| compound | symmetry | method | remark | result |
|---|---|---|---|---|
| trigonal Hg3Cd3Se5Te | P3m1 | PBEsol+D3 | - | formation energy -0.3 eV per atom |
| monoclinic ZrSeS | Cm | r²SCAN+D3(BJ) | - | atomic volume 25 Å³ per atom |
| cubic ordered FeSi0.75Ge0.25 | Im-3m | PBEsol | doubtful | density of states N(E) averaged over approximately E_F ± 0.4 eV 0.511 states/eV per atom |
| orthorhombic AlGa4Sb3As2 | Imm2 | PBEsol | - | lowest q = 0 optical phonon frequency ν_opt (minus sign if imaginary) 47.54 1/cm |
| tetragonal GaCuNaBO4 | I-4 | r²SCAN+D4 | - | hole effective mass m_h* harmonically averaged over directions 7.065 m_0 |
| trigonal CdSbP | P3m1 | LDA | - | density of states N(E) averaged over approximately E_F ± 0.2 eV 0.380 states/eV per atom |
| chalcopyrite zinc tin nitride | I-42d | BLYP+U | - | atomic volume 14 Å³ per atom |
| trigonal Al2Ga3BP6 | P3m1 | GW (G₀W₀@r²SCAN) | - | calculated band gap E_g 1.6 eV |